First-principles data

Formula, Symmetry, Case, Method, Electron affinity [eV]
C3Si, R3m, "(11-20) surface, 4.3 Å film", PBE, 4.17